Calculated properties

Q: What does DFT (PBEsol) give for IrCo2Al (space group Immm) (-1% uniaxial strain along [100]) (remark: doubtful: the average over energy may be far from the value at the Fermi level itself, and can even change the other way)?
A: The electronic density of states near the Fermi level (within about 0.2 eV) is 1.037 states/eV per atom.

Task: estimate the MACE-MPA-0 (machine-learned potential) result for Mg2TiB6 (space group C2/m).
Answer: B0 198 GPa

Task: estimate the DFT (PBE) result for Y4Fe3B6 (space group R-3m).
Answer: magnetic moment 0.16 μ_B/atom

Q: What does DFT (PBE) give for Mo3Fe3Ge2 (space group Pmmm) (under uniaxial strain of -4.5% in the [100] direction)?
A: The theoretical Eg is 0.00 eV.